Mn2 Na1 Te3 (C2/m) by r2SCAN → bulk modulus B 18 GPa
Li1 Sb1 Se1 Te1 (R3m) by r2SCAN → formation enthalpy -0.60 eV per atom
Ba4 Ir1 Pt1 (R-3m) by r2SCAN → calculated energy gap 0.00 eV
Ge3Si4H2Se3Cl6 (P21/c) by r2SCAN+rVV10 → magnetization M 0.00 Bohr magnetons per atom